Simulation summary

We ran MACE-MPA-0+D3(BJ) (machine-learned potential) on PbPtO3 (lead platinum oxide) (No. 63) and found that its bulk elastic modulus is 103 GPa.
When B2 iron rhodium is calculated with PBEsol, the bulk elastic modulus is 224 GPa.
When Mn$_6$O (P$\bar{3}$1m) is calculated with PET-OMat-S (machine-learned potential) (remark: doubtful: it relaxed to a cell whose proportions differ from the given one's by over 8%), the bulk elastic modulus is 57 GPa.
When NiIrPt$_4$Al$_8$ (P2/m) is calculated with r2SCAN, the bulk elastic modulus is 176 GPa.
We ran PBEsol on Lu$_6$In$_2$N (Fm$\bar{3}$m) and found that its bulk elastic modulus is 74 GPa.
We ran PBEsol on Rb2SnSb2 (Ibam) and found that its bulk elastic modulus is 15 GPa.
When Pt$_2$Ni$_2$GeSi (P4mm) is calculated with HSE06, the bulk elastic modulus is 219 GPa.
We ran PBEsol on antiperovskite Sc$_3$TlC and found that its bulk elastic modulus is 107 GPa.
When Sc$_2$OsNi (P4/mmm) is calculated with r2SCAN, the bulk elastic modulus is 140 GPa.
We ran HSE06 on Ba$_2$PtCu (R3m) and found that its bulk elastic modulus is 18 GPa.
We ran r2SCAN on Ru$_2$Sn$_3$Pb (Fmm2) and found that its bulk elastic modulus is 123 GPa.
When BiPbF$_7$ (P$\bar{1}$) is calculated with rVV10, the bulk elastic modulus is 26 GPa.
When Sr2Pd3ZnGe4 (P-4m2) is calculated with PBEsol, the bulk elastic modulus is 90 GPa.
When Fe$_5$Pt$_4$Ni (Pmmm) is calculated with PBEsol, the bulk elastic modulus is 229 GPa.
We ran SevenNet-0 (machine-learned potential) on AgGaSO (P1) (ordered P1 structure with 60% unlike-atom pairs) and found that its bulk elastic modulus is 53 GPa.
We ran PET-OMat-S (machine-learned potential) on MnCo$_3$Ga$_4$ (P4/mmm) and found that its bulk elastic modulus is 148 GPa.